Simulation summary

DFT (r2SCAN) run on amorphous InGaZnO4 (cooled at 3 K/ps), O atom (bonded to 1 In, 1 Ga and 2 Zn; 3.09 Å from the defect) at an O vacancy holding one H (charge +1; as H on metal; the missing O was bonded to 1 Ga and 3 Zn; nearest metals Ga at 1.8 Å, Zn at 1.9 Å, Zn at 2.9 Å, Zn at 3.1 Å and Ga at 3.3 Å) (remark: not checked against measurements; a learned potential made the glass; includes a lasting rearrangement of the glass; without the cell's charged background, about 0.2 eV higher per unit of positive charge; with the core hole its sign may differ) finished: O 1s BE shift (initial state only) vs. mean O BE of the defect-free film = 0.37 eV, O 1s binding energy shift without final-state effects, relative to the same atom in the absence of the defect = -0.15 eV